[PBE] MgZn2O3 (001) (space group Immm, no. 71), 13.5 Å thick: surface energy = 1.81 J/m²
[PET-OMat-S (machine-learned potential)] PbSi2Ge3 (space group Imm2), (010) surface, 18.4 Å film: surface energy = 0.88 J/m²
[PBE] PdNiBiSb (11-20) (space group P3m1, no. 156), 8.3 Å thick: surface energy = 0.71 J/m²
[PBE] ordered Hf0.5Zr0.5O2 (100) (space group Cmmm, no. 65), 13.8 Å thick: surface energy = 0.88 J/m²
[LDA] HfTi2 (100) (space group C2/m, no. 12), 21.2 Å thick (remark: doubtful: it includes the strain energy of another functional's geometry): surface energy = 2.51 J/m²
[PBE] YInN2 (110) (space group P4/mmm, no. 123), 4.8 Å thick (remark: doubtful: it includes the strain energy of another functional's geometry): surface energy = 0.70 J/m²
[AM05] AlTaCSi (11-20) (space group R3m, no. 160), 6.1 Å thick (remark: doubtful: it includes the strain energy of another functional's geometry): surface energy = 2.20 J/m²
[MACE-MPA-0 (machine-learned potential)] ordered W0.4Mo0.6 (100) (space group C2/m, no. 12), 12.8 Å thick: surface energy = 3.15 J/m²
[PBE] Ga4AlP5 (space group Imm2), (100) surface, 5.8 Å film: surface energy = 0.83 J/m²
[PBEsol] C54 TiSi2 (space group Fddd), (001) surface, 4.3 Å film: surface energy = 2.05 J/m²
[WC] TiTaGe2Si2 (100) (space group C2, no. 5), 4.3 Å thick (remark: doubtful: it includes the strain energy of another functional's geometry): surface energy = 1.55 J/m²
[MACE-MPA-0 (machine-learned potential)] Ge2N2O (110) (space group Cmc21, no. 36), 4.9 Å thick: surface energy = 1.16 J/m²
[AM05] PtAl (110) (space group P4/mmm, no. 123), 13.7 Å thick (remark: doubtful: it includes the strain energy of another functional's geometry): surface energy = 1.08 J/m²
[LDA] TaNbSb2 (space group Imm2), (100) surface, 3.7 Å film: surface energy = 1.59 J/m²
[PET-OMAD-S (machine-learned potential)] B2 MgAu (space group Pm-3m), (110) surface, 16.1 Å film: surface energy = 0.88 J/m²
[SevenNet-l3i5 (machine-learned potential)] scheelite-type ZrGeO4 (001), 5.3 Å thick: surface energy = 0.86 J/m²
[PBE] hcp Rh (11-20) (space group P63/mmc, no. 194), 9.5 Å thick: surface energy = 2.42 J/m²
[r2SCAN] HfTiN2 (space group C2/m), (010) surface, 9.3 Å film (remark: doubtful: it includes the strain energy of another functional's geometry): surface energy = 2.89 J/m²
[PBEsol] Fe (001) (space group Fm-3m, no. 225), 18.7 Å thick (remark: doubtful): surface energy = 3.81 J/m² [experiment: Fe (phase not stated): mean surface energy = 1.95 J/m² (solid-vapor surface)]
[PBEsol] ordered Ta0.5Nb0.5C (010) (space group C2/m, no. 12), 4.7 Å thick: surface energy = 3.65 J/m²
[MACE-MPA-0 (machine-learned potential)] Pt3Au (111) (space group Pm-3m, no. 221), 9.3 Å thick: surface energy = 1.28 J/m²
[rigid-ion Morse (force field)] tetragonal ZrO2 (100), 9.0 Å thick (remark: doubtful): surface energy = 2.47 J/m² [experiment: ZrO2 (tetragonal, P42/nmc): mean surface energy = 0.9 J/m² (nanostructure, surface enthalpy, nanocrystalline samples, area from XRD crystallite size, oxide melt solution calorimetry)]
[PBE] Ti2CN (11-20) (space group R-3m, no. 166), 7.6 Å thick: surface energy = 3.09 J/m²
[rigid-ion Morse (force field)] ordered Mg0.5Zn0.5O (100) (space group Pmn21, no. 31), 8.2 Å thick: surface energy = 1.27 J/m²
[PBE] Ru2Al3 (space group I4/mmm), (001) surface, 7.2 Å film: surface energy = 1.35 J/m²
[rSCAN] ordered In0.4Ga0.6P (11-20) (space group R3m, no. 160), 5.9 Å thick (remark: doubtful: it includes the strain energy of another functional's geometry): surface energy = 0.81 J/m²
[PET-MAD-S 1.6 (machine-learned potential)] Pb3S2Se (11-20) (space group P-3m1, no. 164), 8.4 Å thick: surface energy = 0.28 J/m²
[PW91] SrCa2F6 (space group P-3m1), (10-10) surface, 6.8 Å film (remark: doubtful: it includes the strain energy of another functional's geometry): surface energy = 0.79 J/m²
[PBE] fluorite-type PtGa2 (110), 8.4 Å thick (remark: doubtful: it includes the strain energy of another functional's geometry): surface energy = 0.96 J/m²
[RPBE] TaCu (11-20) (space group R-3m, no. 166), 8.3 Å thick (remark: doubtful: it includes the strain energy of another functional's geometry): surface energy = 1.73 J/m²
[PBE] α-quartz GeO2 (0001), 11.6 Å thick: surface energy = 0.42 J/m²
[r2SCAN] AlCu2InO4 (space group P-3m1), (11-20) surface, 4.7 Å film: surface energy = 1.11 J/m²